| Crystal | Space group | Case | Functional | Remark | Result |
|---|---|---|---|---|---|
| LiMnAs | P4/nmm | (100) surface plane, 9.6-Å-thick slab | PBE | not the ground state | density of states within about 0.2 eV of the Fermi level 0.472 states/eV per atom; spin polarisation near the Fermi level -0.15 %; largest spin moment on one atom 2.920 μB |
| In₂Te₃ | R3̄m | - | LDA | - | density of states within about 0.2 eV of the Fermi level 0.294 states/eV per atom |
| Pd | Fm3̄m | (110) surface plane, 4.1-Å-thick slab | optB88-vdW | - | density of states within about 0.2 eV of the Fermi level 2.681 states/eV per atom |
| Ti2CoNiSi2 | Pmn21 | (100) surface, 3.7 Å film | PBE | - | density of states within about 0.2 eV of the Fermi level 0.869 states/eV per atom |
| Si₂CGe | P3m1 | - | PBEsol | - | density of states within about 0.2 eV of the Fermi level 0.254 states/eV per atom; mean Fermi velocity 5.606 10⁵ m/s |
| L10 NiFe | - | (110) surface plane, 7.0-Å-thick slab | PBE | - | density of states within about 0.2 eV of the Fermi level 1.031 states/eV per atom; largest spin moment on one atom 2.989 μB |
| MnFe₂Co | P4mm | (110) surface plane, 8.0-Å-thick slab | rev-vdW-DF2 | - | density of states within about 0.2 eV of the Fermi level 1.300 states/eV per atom; spin polarisation near the Fermi level 12.59 %; largest spin moment on one atom 3.080 μB |
| C38-type MnAlGe | - | (100) surface plane, 9.6-Å-thick slab | rVV10 | - | density of states within about 0.2 eV of the Fermi level 0.568 states/eV per atom; spin polarisation near the Fermi level -15.62 %; largest spin moment on one atom 2.471 μB |
| AuAg | P6̄m2 | (112̄0) surface plane, 7.2-Å-thick slab | PBEsol | doubtful | density of states within about 0.2 eV of the Fermi level 0.346 states/eV per atom |
| MgSc₂V₂Cd | Cmmm | - | PBEsol | - | density of states within about 0.2 eV of the Fermi level 0.696 states/eV per atom |
| hcp Fe | P63/mmc | (11-20) surface, 7.3 Å film | PBEsol | doubtful | density of states within about 0.2 eV of the Fermi level 2.208 states/eV per atom |
| Li2AuSn | F-43m | (110) surface, 6.8 Å film | PBE+D3 | - | density of states within about 0.2 eV of the Fermi level 0.415 states/eV per atom |